First-principles data

| Formula | System | Functional | Remark | Result |
|---|---|---|---|---|
| α-cristobalite SiO2(101) with 4.9 F per nm², then modified (O replaced by 2 F: 3.7 per nm²) | recoil ejection of OSiF3 from the surface, kick along the outward normal to the group OSiF3 as a whole, which has 1 O-Si bond to the surface and whose O lies 2.54 Å below the highest atom, 1.63 nm² cell at 0 K | r2SCAN | not checked against measurements | energy required to fully detach neutral OSiF3 without re-optimisation of either fragment 6.45 eV |
| Mo(110)-(2×1)-O, 0.5 ML O in threefold hollow sites | recoil ejection of Mo from the surface, out-of-plane outward kick to Mo, surface bonds 10 Mo-Mo and 2 Mo-O, 1.12 Å below the highest atom, 1.12 nm² cell, T 0 K | r2SCAN+rVV10 on r2SCAN geometries | the same calculation in r2SCAN missed its lab check on differences between elements' cohesive energies | frozen-geometry removal energy E_rem of neutral Mo 9.51 eV |
| bare p(2×2) buckled-dimer (100) surface of silicon modified by adding 3.4 bromine atoms per square nanometer | recoil ejection of SiBr from the surface, COM kick to SiBr along the outward normal, 3 Si-Si bonds to slab, group's Si at depth 2.08 Å from topmost atom, A_cell = 1.18 nm², T = 0 K | PBEsol on r2SCAN geometries | the same calculation in r2SCAN missed its lab check on differences between elements' cohesive energies | energy required to fully detach neutral SiBr without re-optimisation of either fragment 6.00 eV |
| AlN(0001) with 0.75 ML NH2 and 0.25 ML NH3 on top Al sites | recoil ejection of NH2 from the surface, outward momentum normal to the surface imparted to the entire NH2 moiety, attached via 1 N–Al bond with its N lying 0.57 Å beneath the topmost atom, 1.00 nm² simulation cell, 0 K | HSE06 on r2SCAN geometries | not checked against measurements | energy required to fully detach neutral NH2 without re-optimisation of either fragment 4.46 eV |
| hydroxylated monoclinic HfO2(001), with 7.6 bridging OH per nm², then modified (added HCl: 5.7 per nm²) | recoil ejection of H2O from the surface, outward momentum normal to the surface imparted to the entire H2O moiety, attached via 1 O–Hf bond with its O lying 1.14 Å beneath the topmost atom, 1.06 nm² simulation cell, 0 K | RPBE on r2SCAN geometries | not checked against measurements | energy required to fully detach neutral H2O without re-optimisation of either fragment 1.23 eV |
| initially bare MgO(100), then modified (O replaced by 2 F: 11.4 per nm²) | recoil ejection of MgF4 from the surface, kick along the outward normal to the group MgF4 as a whole with ligands that it shared with its neighbours, which has 1 Mg-F and 7 F-Mg bonds to the surface and whose Mg lies 0.45 Å below the highest atom, 1.41 nm² cell at 0 K | PBEsol on r2SCAN geometries | not checked against measurements; may be of another electronic state than r2SCAN's | energy required to fully detach neutral MgF4 without re-optimisation of either fragment 17.39 eV |
| O-modified W(110) (4.7 O nm⁻² added to the bare surface) | recoil ejection of WO2 from the surface, kick along the outward normal to the group WO2 as a whole with ligands that it shared with its neighbours, which has 10 W-W and 4 O-W bonds to the surface and whose W lies 1.15 Å below the highest atom, 0.85 nm² cell at 0 K | r2SCAN | this method missed its lab check on differences between elements' cohesive energies | energy required to fully detach neutral WO2 without re-optimisation of either fragment 16.62 eV |
| initially bare β-Si3N4(10-10), then modified (added HF: 6.8 per nm²) | recoil ejection of SiF2 from the surface, whole SiF2 group kicked along the outward surface normal, 2 Si–N bonds to the surface, group's Si atom 2.26 Å below the topmost atom, 1.32 nm² cell, 0 K | PBEsol on r2SCAN geometries | not checked against measurements | energy required to fully detach neutral SiF2 without re-optimisation of either fragment 8.22 eV |
| bare rutile-type GeO2(110) | recoil ejection of Ge from the surface, Ge bonded to 6 O atoms of the slab and 1.09 Å lower than the highest atom, initial velocity along the outward normal, 1.07 nm² supercell, T = 0 K | r2SCAN+rVV10 on r2SCAN geometries | not checked against measurements | frozen-geometry removal energy E_rem of neutral Ge 15.95 eV |
| O-modified Al(111) (1.2 O nm⁻² added to the bare surface) | recoil ejection of AlO from the surface, kick along the outward normal to the group AlO as a whole with ligands that it shared with its neighbours, which has 9 Al-Al and 2 O-Al bonds to the surface and whose Al lies 0.76 Å below the highest atom, 0.83 nm² cell at 0 K | RPBE on r2SCAN geometries | the same calculation in r2SCAN missed its lab check on differences between elements' cohesive energies | energy required to fully detach neutral AlO without re-optimisation of either fragment 5.53 eV |
| bare hexagonal La2O3(0001) | recoil ejection of O from the surface, 1.20 nm² slab at 0 K, outermost O launched along the outward normal, 3 bonds to substrate La | PBEsol on r2SCAN geometries | not checked against measurements; may be of another electronic state than r2SCAN's | frozen-geometry removal energy E_rem of neutral O 10.26 eV |
| monolayer of MoS2, then modified (S replaced by 2 O: 5.7 per nm²) | recoil ejection of SO3 from the surface, kick along the outward normal to the group SO3 as a whole with ligands that it shared with its neighbours, which has 1 S-O and 1 O-Mo bonds to the surface and whose S lies 0.71 Å below the highest atom, 1.40 nm² cell at 0 K | r2SCAN | not checked against measurements | energy required to fully detach neutral SO3 without re-optimisation of either fragment 3.27 eV |
| hydroxylated m-ZrO2(001), 7.5 OH nm⁻² in bridging sites | recoil ejection of H from the surface, outermost H atom with 1 H-O bond to the surface, recoil along the outward surface normal, 1.07 nm² cell, 0 K | r2SCAN+rVV10 on r2SCAN geometries | not checked against measurements | frozen-geometry removal energy E_rem of neutral H 5.15 eV |
| bare bixbyite In2O3(111) | recoil ejection of O from the surface, kick along the outward normal to the O atom, which has 3 O-In bonds to the surface and is outermost, 1.78 nm² cell at 0 K | r2SCAN+rVV10 on r2SCAN geometries | not checked against measurements; not converged with the k-mesh | frozen-geometry removal energy E_rem of neutral O 6.03 eV |
| bare p(2×2) buckled-dimer (100) surface of germanium modified by adding 6.3 bromine atoms per square nanometer | recoil ejection of GeBr from the surface, COM kick to GeBr along the outward normal, 3 Ge-Ge bonds to slab, group's Ge at depth 2.18 Å from topmost atom, A_cell = 1.28 nm², T = 0 K | HSE06 on r2SCAN geometries | the same calculation in r2SCAN missed its lab check on differences between elements' cohesive energies | energy required to fully detach neutral GeBr without re-optimisation of either fragment 4.83 eV |
| I-modified Cu(111) (1.5 I nm⁻² added to the bare surface) | recoil ejection of I from the surface, 0.66 nm² slab at 0 K, outermost I launched along the outward normal, 3 bonds to substrate Cu | r2SCAN+rVV10 on r2SCAN geometries | the same calculation in r2SCAN missed its lab check on differences between elements' cohesive energies | frozen-geometry removal energy E_rem of neutral I 3.13 eV |